DFT results

Crystal & Space group & Case & Functional & Remark & Electron band mass [m0] \\
\hline
SnGeSe₄ & P222₁ & 2/2 SL & DFT-r2SCAN & - & 0.32 \\
Pb₂Sb₂O₄ICl & Amm2 & - & DFT (LDA) & - & 0.42 \\
wolframite-type ScNbO4 & P2/c & - & DFT-PBEsol & - & 1.67 \\
SnSeS & P3m1 & 2/2 SL & GLLB-SC & - & 0.39 \\
Cu2InAlS2Se2 & P1 & - & DFT-PBEsol & - & 0.10 \\
La₄Se₃S₃ & Pm & 1/1 SL & PBEsol+D3(BJ) & - & 0.53 \\
Sr₂H₂O₂ClBr & P3m1 & - & DFT (LDA) & - & 0.36 \\
Cd₄SeTe₃ & P3m1 & - & DFT-PBEsol & - & 0.05 \\
LiLa₂AuO₂Te₂ & P4̄m2 & - & DFT-PBEsol & doubtful & 4.44 \\
Zn₄S₂TeSe & P222₁ & 2/2 SL & DFT-PBEsol & - & 0.12 \\
NaLiTa₂O₆ (sodium lithium tantalum oxide) & R3 & 2/2 SL & DFT-PBEsol & - & 0.73 \\
LiLa2AuO2S2 & P-4m2 & - & DFT-HSE06 & - & 0.37 \\
Li₃AgH₄Se₄ & P2 & - & DFT-HSE06 & - & 0.37 \\
Ag₂ScAlO₄ (silver scandium aluminum oxide) & P2/m & 1/1 SL & mBJ & - & 0.60 \\
InGaV₂O₈ (indium gallium vanadium oxide) & P1̄ & 2/2 SL & BEEF-vdW & doubtful & 3.81 \\
KRbCu2C4 & P4/mmm & 2 + 2 superlattice & DFT-HSE06 & doubtful & 0.67 \\